Simulation summary

formula  symmetry  system  theory  remark  result
PdAu  Pmma  (100) surface, 4.7 Å film  MS1  -  vacuum work function 5.31 eV
CrCo₃  -  (0001)-oriented film, ~8 Å thick  PBEsol+SOC  doubtful  vacuum work function 5.16 eV
RhPtSi  F-43m  neutral Pt-on-Rh antisite, 48-atom cell  DFT (LDA)  -  mean density of states in a window of roughly ±0.4 eV centred on EF 0.292 states/eV per atom
Sc3In3Ga2N8  Pm  Al substituting for In (site 3 of 3), 1 in 6  hybrid DFT (HSE06)  doubtful: it includes the strain energy of another functional's geometry  energy of substitution -2.89 eV
triclinic SnGe₅S₃Te₃  P1  Ge-site Ga (site 3 of 5), site fraction 1/10  PET-OMat-S (machine-learned potential)  -  energy of substitution -0.28 eV
monoclinic Na₂Li₂PtO₄  Cm  -  OFR2  doubtful: a missing or small moment may come from starting with too little spin, or none  mean density of states in a window of roughly ±0.4 eV centred on EF 0.734 states/eV per atom
orthorhombic Hg₇ZnTe₈  Amm2  Hg-site Au (site 2 of 4), site fraction 1/14  r2SCAN+SOC  doubtful: it includes the strain energy of another functional's geometry  energy of substitution 0.60 eV
rhombohedral Cd₄Zn₃S₄Se₃  R3m  S-site N (site 3 of 4), site fraction 1/12  hybrid DFT (HSE06)  -  theoretical largest Eg near the Fermi energy 1.814 eV; theoretical HOMO-LUMO gap 0.000 eV
tetragonal NiAu₂Zn  P4/mmm  neutral N in an interstitial position, 32-atom host supercell, chemical potentials taken from the elemental phases  DFT-PBEsol  -  E_f 1.99 eV
NdBr3  Cmcm  sheet, 1 layer  rVV10+U  -  magnetization M 0.75 Bohr magnetons per atom
tetragonal LaRuIn₅  P4/mmm  neutral In vacancy (12-fold site), 28 atoms/cell  DFT (r2SCAN)  -  average outward breathing displacement of the defect's nearest neighbours -0.005 Å; max. displacement of host atoms 0.021 Å
tetragonal Fe₄Co₃  I4/mmm  -  hybrid DFT (HSE06)  -  magnetization M 2.53 Bohr magnetons per atom
monoclinic Cd₅STeSe₃  Pm  -  DFT-PBEsol  -  theoretical E_gap 0.19 eV
Cu7Al3  C2/m  (100) surface, 12.8 Å film  r2SCAN+D4  -  surface energy σ 2.02 J/m2
β-cobalt metal  -  substitutional Re atom, site fraction 1/27  DFT (r2SCAN)  -  mean density of states in a window of roughly ±0.4 eV centred on EF 0.839 states/eV per atom; spin polarization around the Fermi energy -51.70 %; total spin moment ms of the cell 45.96 μ_B; highest spin magnetic moment among all atomic sites 1.895 μ_B
trigonal GeBi₂Sb₂Te₇  P-3m1  neutral interstitial Te, 36-atom host supercell, chemical potentials taken from the elemental phases  r2SCAN+rVV10  doubtful  E_f 1.61 eV
(010) monoclinic PtSeTe surface  C2/m  film 6.0 angstroms in thickness  DFT (r2SCAN)  -  vacuum work function 5.28 eV
CuSe2Cl  P21/c  -  HSE06+D3(BJ)  -  electron effective mass m* 0.80 m0
tetragonal Ga₃BP₄  P-4m2  Ga-site Hg (site 2 of 2), site fraction 1/12  GAM  doubtful  total spin moment ms of the cell 0.266 μ_B; highest spin magnetic moment among all atomic sites 0.027 μ_B
orthorhombic Co₁₀Ni₃Pt₃  Imm2  -  N12  doubtful: it includes the strain energy of another functional's geometry  excess enthalpy over a mechanical mixture of Cmmm Co₅Pt₃ and Cmmm Co₅Ni₃ -0.263 meV per atom
monoclinic Ta₂W₂S₇Se  Cm  -  HISS  doubtful  theoretical direct band gap 0.624 eV
orthorhombic UAu₂Al₂  Cmme  neutral antisite Au on the U sublattice, 30-atom host supercell, chemical potentials taken from the elemental phases  DFT-PBEsol  not the ground state  E_f 1.02 eV
Mn5Fe3Co4Sn2Si2  I-42m  -  DFT-PBEsol  -  magnetization M 0.94 Bohr magnetons per atom
(100) orthorhombic TaSn₂ surface  Fddd  film 8.4 angstroms in thickness  PET-MAD-S 1.6 (machine-learned potential)  -  surface energy σ 1.43 J/m2